DFT results

Hg<sub>4</sub>SSe<sub>3</sub> (Pmn2<sub>1</sub>, orthorhombic), P dopant on a Se site (PSe) (site 2 of 2), 1 of 12 replaced by r2SCAN → lattice constant a 8.571 Å, b 7.471 Å, c-axis length 7.082 Å, mean dopant–neighbour distance over the 4 closest atoms 2.461 Å, volumetric strain based on volume per atom -1.158 %
Sc<sub>2</sub>Ni<sub>2</sub>Zn, thin (010)-oriented layer, thickness ≈ 8 Å, indices referred to the ordered cell, Ir substituted for the outermost Ni by HSE06 → work function 3.84 eV
Zr<sub>4</sub>Pd<sub>3</sub>PtIn<sub>8</sub> (I4/mmm, tetragonal) by r2SCAN → calculated bandgap energy 0.00 eV
BiGaTeO<sub>6</sub> (P312, trigonal) by LDA → orientationally averaged effective hole mass (harmonic average) 0.604 mₑ
MgLu<sub>2</sub>Ge<sub>2</sub> (P4/mbm, tetragonal), (100) surface plane, 7.1 Å thick film by r2SCAN → work function 3.28 eV
AgNCO (R-3), Fe substituting for Ag, 1 in 6 by HSE06 → energy of substitution -0.05 eV
VMnRuZn (F-43m), (110) surface, 8.3 Å film by BEEF-vdW (remark: doubtful) → work function 4.77 eV
W<sub>3</sub>MoSe<sub>4</sub>Te<sub>4</sub> (P-6m2, hexagonal), Ta dopant on a Mo site (TaMo), 1 of 4 replaced by r2SCAN+rVV10 → lattice constant a 3.432 Å, c-axis length 27.21 Å, mean dopant–neighbour distance over the 6 closest atoms 2.577 Å, volumetric strain based on volume per atom 0.222 %
Rh2CuAl (Fm-3m), (110) surface, 4.2 Å film by PET-MAD-S 1.6 (machine-learned potential) → surface energy per unit area 2.17 J/m^2
hafnium disilicide (P6<sub>2</sub>22, hexagonal) by LDA (remark: doubtful: it includes the strain energy of another functional's geometry) → formation energy per atom -0.60 eV per atom
Ru3IrNiAl5 (No. 99), Fe substituting for Ni, sublattice concentration 1/4 by PBEsol → density of states within about 0.4 eV of the Fermi energy 0.543 states/eV per atom, degree of spin polarisation around E<sub>F</sub> -6.15 %
Co2AuSe4 (I41/amd), neutral B interstitial, 28-atom cell by MS1 → density of states within about 0.4 eV of the Fermi energy 0.281 states/eV per atom
Sc<sub>2</sub>AgAl<sub>2</sub> (P4/mbm, tetragonal), Au dopant on an Ag site (AuAg), 1 of 6 replaced by PBEsol → density of states within about 0.4 eV of the Fermi energy 0.711 states/eV per atom
La<sub>6</sub>In<sub>2</sub>N (Fm-3m, cubic), (111) surface plane, 11.6 Å thick film by r2SCAN → average distance from each atom to its closest neighbor 2.743 Å, z<sub>max</sub> − z<sub>min</sub> of the slab's atomic positions 8.933 Å, minimum nearest-neighbour distance 2.500 Å
YNiGa2 (Cmcm), (001) surface, 9.9 Å film by SOGGA → density of states within about 0.2 eV of the Fermi energy 0.761 states/eV per atom
Fr<sub>5</sub>HF<sub>4</sub> (I4/m, tetragonal) by HSE06 → conduction-band effective mass 0.61 mₑ
WCo (P6<sub>3</sub>/mmc, hexagonal), Ir dopant on a Co site (IrCo), 1 of 18 replaced by r2SCAN → energy of substitution -0.31 eV
Ta5Mo3 (C2/m), (010) surface, 8.0 Å film by r2SCAN → average distance from each atom to its closest neighbor 2.637 Å, z<sub>max</sub> − z<sub>min</sub> of the slab's atomic positions 6.223 Å, minimum nearest-neighbour distance 2.449 Å
ZnCdSnGeAs<sub>4</sub> (P1, triclinic) by MACE-MPA-0 (machine-learned potential) → formation energy per atom -0.14 eV per atom
Li<sub>2</sub>Nb<sub>2</sub>Se<sub>3</sub>S (P3m1, trigonal), (11-20) surface plane, 3.4 Å thick film by PBEsol (remark: doubtful) → work function 4.65 eV
Ti<sub>5</sub>TaIn<sub>4</sub> (P4/mmm, tetragonal) by HSE06 (remark: doubtful: it includes the strain energy of another functional's geometry) → formation energy per atom -0.17 eV per atom
Zr<sub>2</sub>TiZn<sub>3</sub> (P4/mmm, tetragonal), (101) surface plane, 9.2 Å thick film by PBEsol → density of states within about 0.2 eV of the Fermi energy 1.070 states/eV per atom
BiSb<sub>3</sub>Se<sub>4</sub>Te<sub>2</sub>, As dopant on a Te site (AsTe) (next to 1 Bi and 5 Sb) in a sheet, 1 of 4 replaced by LAK (remark: doubtful) → work function 5.67 eV
Ti<sub>3</sub>InN (C2/m, monoclinic), (010) surface plane, 6.2 Å thick film by r2SCAN → surface energy per unit area 1.73 J/m^2